Crystal  Space group  System  Functional  Remark  Result
amorphous InGaZnO4  -  O atom (neighbours Zn at 1.92 Å (which has 4 O), In at 2.06 Å (5 O), In at 2.18 Å (6 O); 2.48 Å from the defect) at interstitial H (charge 0; as H on metal; nearest metals Zn at 1.7 Å, Zn at 1.8 Å, In at 2.4 Å, Zn at 2.5 Å and In at 3.2 Å)  LAK on r2SCAN geometries  a learned potential made the glass; this form is never the stable one in HSE06  net s spin on the atom (in its PAW sphere) 0.003 electrons; net p spin on the atom (in its PAW sphere) 0.100 electrons
polar orthorhombic (Pca21) Hf0.5Zr0.5O2 with Sc on 12.5% of the cation sites and Nb on 12.5% of the cation sites  -  stress-free, one quasi-random Hf12Zr12Sc4Nb4O64 cell  PBEsol  not checked against measurements  Hill bulk modulus 198 GPa; Hill shear modulus 104 GPa
niobium disilicide (NbSi2)  P6222, hexagonal  jump of one matrix silicon atom into an adjacent vacant silicon site, jump vector (0.32, 0.16, 0.33) in fractional coordinates, jump length 2.56 Å  RPBE  not checked against measurements  energy barrier 0.77 eV
pristine molybdenum (110) substrate  -  Ga atom (bonded to 3 C, and to 3 Mo of the surface) of intact adsorbed GaEt3, adsorption density 0.89 nm⁻²  PBEsol ΔSCF on r2SCAN+rVV10 geometries  its lab check passed, but had no case like this; its calibration, in a metal, may not carry over; at best metastable, as a reacted form is lower  core-level Ga 2p3/2 binding energy (from the Fermi level, calibrated to one measured line) 1115.95 eV
tetragonal HfO2:Al,Nb (P42/nmc, 6.25% Al and 6.25% Nb relative to all cations)  -  epitaxially strained to the (001) plane of the polar phase at -2% biaxial strain, in its own lowest-energy orientation, single Hf28Al2Nb2O64 SQS  r2SCAN+rVV10  the tetragonal cell is distorted, and is tetragonal only on average  mean Born effective charge of Al 3.25 e; mean Born effective charge of Hf 5.16 e; mean Born effective charge of Nb 6.10 e; mean Born effective charge of O -2.55 e
a-InGaZnO (In:Ga:Zn = 3:1:1)  -  O atom (bonded to 4 In; 2.63 Å from the defect) at an O vacancy holding one H (charge +1; as H on metal; the missing O was bonded to 3 In; nearest metals In at 2.1 Å, In at 2.1 Å, In at 2.1 Å, Ga at 3.5 Å and In at 3.8 Å)  HSE06 on r2SCAN geometries  such values missed their lab check; a learned potential made the glass  quadrupole coupling C_Q of ¹⁷O -3.42 MHz
amorphous In-Ga-O with In:Ga = 3:1  -  In atom (bonded to 5 O; 3.61 Å from the defect) at interstitial H (charge -1; as a hydroxyl; nearest metals In at 2.6 Å, In at 2.7 Å, In at 2.8 Å, In at 2.9 Å and In at 3.1 Å)  r2SCAN  not checked against measurements; a learned potential made the glass; it may ionize in a larger cell; metals trap two of the electrons, and in HSE06 such forms are almost never as stable as charge +1; without the cell's charged background, about 0.2 eV higher per unit of positive charge; with the core hole its sign may differ  initial-state In 1s binding-energy shift (relative to its element's mean in the defect-free film) 0.18 eV; initial-state In 1s binding-energy shift (relative to the same atom without the defect) 0.20 eV
interstitial O at the Σ3 (111)[1-10] symmetric tilt grain boundary in CsCl-type RuAl  -  most stable interstitial site, one solute atom per 0.62 nm²  r2SCAN  not checked against measurements  segregation energy from an interstitial site in bulk RuAl (negative if bound) -0.62 eV
α-cristobalite SiO2(101) slab with single (Q3) silanols at a coverage of 4.9 nm⁻²  -  N atom (in C4H14N3Sn; bonded to 2 H and Sn; accepting an H bond from O) of the adsorbed product of the step O-Sn(NMe2)3* + NH3 → O-Sn(NH2)(NMe2)2* + HNMe2 (earlier: Sn(NMe2)4 binds at O-H and loses NMe2 as HNMe2), adsorption density 0.61 nm⁻²  r2SCAN ΔSCF on r2SCAN+rVV10 geometries  its lab check passed, but had no case like this; the product may have lower forms  core-level N 1s binding energy (from the vacuum level of the adsorbate-free surface, calibrated to one measured line) 404.71 eV
the reaction CH2C(O)CHCC* → CCCHCO* + CH2* on Si-terminated CoSi2(111)  -  -  RPBE//rev-vdW-DF2  not checked against measurements  reaction energy (each species adsorbed separately) 0.64 eV
H-precovered GaN(0001)  -  reaction NH3(g) + H* → NH2* + H2(g) (exchange with a surface group; the molecule's H atom bonds to the surface group's H atom, and the rest of the molecule stays on the surface) at a surface Ga atom, 0.75 ML H coverage, 1.05 nm² surface cell  r2SCAN+rVV10  -  Bader charge of the reacting Ga atom at the transition state 1.63 e; Bader charge of the reacting N atom at the transition state -1.29 e
gaseous Mo(C2Me2)(CO)4⁺  -  doublet, cation of: (2-butyne)tetracarbonylmolybdenum  ωB97X-D3(BJ)  -  Hirshfeld charge on the Mo atom 0.43 e; Hirshfeld charge on the 2-butyne ligand 0.15 e; least positive Hirshfeld charge on one carbonyl ligand 0.09 e; most positive Hirshfeld charge on one carbonyl ligand 0.12 e; Hirshfeld spin population on the Mo atom 0.59; Hirshfeld spin population on the 2-butyne ligand 0.04
gaseous CF  -  name: carbon monofluoride  ωB97M-V//ωB97X-D3(BJ)  not checked against measurements  vertical ionization energy 9.54 eV; vertical electron affinity 0.14 eV; anion vertical detachment energy 0.85 eV
copper dialuminide (CuAl2)  I4/mcm, tetragonal  C-N interstitial pair, theta-phase crystal structure, 96 atomic sites per supercell  PBEsol on rescaled r2SCAN geometries  not checked against measurements; only an order of magnitude, with no vibrational entropy  log10 of the equilibrium pairing constant (the pairs' concentration over the product of the lone atoms', all per host atom, in dilute solution at 100 °C) 4.8; log10 of the equilibrium pairing constant (the pairs' concentration over the product of the lone atoms', all per host atom, in dilute solution at 400 °C) 3.1
Pd at a Σ = 13 (320)[001] symmetric tilt GB in face-centred cubic Cu  -  solute coverage of one atom per 0.69 nm²  r2SCAN  this method missed its lab check  segregation energy from a substitutional site in bulk Cu (negative if bound) (most stable site) -0.39 eV
O-terminated TiN(111) with 1 ML O on the sites of the next N layer and H on 1/3 of the O atoms  -  reaction O-H* + Hf(NO3)4 → O-Hf(NO3)3* + HNO3, A = 0.93 nm² per cell  rev-vdW-DF2//r2SCAN+rVV10  r2SCAN+rVV10 missed its lab check on barriers; a lower path may exist  transition-state energy (relative to the separated reactants) -0.32 eV
Σ57 (871)[-111] symmetric tilt grain boundary in fcc Rh  -  -  RPBE  the same calculation in r2SCAN missed its lab check; a lower structure may exist; may depend on the cell's size  grain boundary energy 1.156 J/m²
TiSi2  Fddd  free-standing 0.62 nm thick (010) film, with a the shortest axis and c the longest, 9 atomic layers, both faces Si-terminated and cut 0.72 Å above the next Ti layer, with 4.9 Cl atoms/nm² adsorbed in an ordered layer on the top face, 300 K, current along [10-1]  PBEsol on rescaled r2SCAN geometries  not checked against measurements  ballistic conductance per width 2.61 G₀/nm; ballistic conductance per cross-sectional area 0.329 ×10¹⁵ S/m²; ratio to the bulk's ballistic conductance per area 0.562; ratio to the bulk's conductivity (at the same constant relaxation time) 0.267; ratio to the clean film's ballistic conductance (along the same crystal direction) 0.719
beta-gallium oxide  C2/m, monoclinic  O-site P, P off-center from the threefold O site adjoining two tetrahedrally coordinated Ga, charge state +1, at 1×10²⁰ defects cm⁻³, excluding scattering by free carriers, a axis longest and b axis shortest  HSE06 (partly with r2SCAN force constants) + T-matrix and Boltzmann transport  the same calculation in r2SCAN missed its lab check on dopants that give free carriers; the defect's scattering is probably a little low  lattice thermal conductivity at 300 K (along a) 10.3 W/(m K); lattice thermal conductivity at 300 K (along b) 15.6 W/(m K); lattice thermal conductivity at 300 K (perpendicular to a and b) 13.9 W/(m K)
the reaction AlCpI* → Al(Cp)* + I* on Al-terminated Al3Ta(110)  -  -  optB88-vdW//rev-vdW-DF2  this method puts whole depositions too far uphill  reaction energy (each species adsorbed separately) 0.18 eV
cubic diamond (Fd-3m) with 1.56% substitution of C by B (dopant density 2.8×10²¹ cm⁻³)  -  periodic dopants in the neutral charge state, lattice vectors of the r2SCAN-relaxed undoped host, spin-orbit effects omitted  HSE06 on r2SCAN geometries  not checked against measurements  Fermi level below the valence band edge 0.521 eV; Fermi level below the conduction band edge 5.607 eV
reaction Ir(acac)(CO)* → Ir(CO)* + acac* on Si-terminated IrSi(011) (axes b < a < c)  -  acac: acetylacetonate  RPBE//rev-vdW-DF2  this method puts whole depositions too far uphill  reaction energy (each species adsorbed separately) 0.18 eV
a free-standing (112) film of 8 cation layers cut from tetragonal (P42/nmc) HfO2  -  indexed on a 3.6 × 3.6 × 5.2 Å cell, at +1.5% biaxial strain, bare  r2SCAN+rVV10  not checked against measurements; it may have no barrier to the lower form; only metastable  mean bond length of O bound to 2 cations (at the face with the lower vacuum level) 2.00 Å; mean Bader charge of O bound to 2 cations (at the face with the lower vacuum level) -1.25 e; mean bond length of O bound to 3 cations (at the face with the lower vacuum level) 2.09 Å; mean Bader charge of O bound to 3 cations (at the face with the lower vacuum level) -1.33 e
m-Hf0.5Zr0.5O2 (-111) slab in vacuum (P21/c, 6 cation layers)  -  Hf and Zr in alternate planes, bare, doped with 1 La for Hf and 1 interstitial H per 44 Å² cell, dopants in the second cation layer  r2SCAN on r2SCAN+rVV10 geometries  the same calculation in r2SCAN+rVV10 missed its lab check  segregation energy from the film's middle (negative if favorable) -0.003 eV per La